Simulation summary

silver gallium telluride (AgGaTe$_{2}$) (I-42d), -2.25% [110] uniaxial strain, lateral dimensions fixed / GW (G0W0@HSE06) / calculated smallest direct gap 1.508 eV [lab value: unstrained AgGaTe2 (chalcopyrite, I-42d): band gap 1.32 eV (direct)]
Sc$_{6}$In$_{2}$O (Fm-3m) / MACE-MPA-0 (machine-learned potential) / volume 20 Å³/atom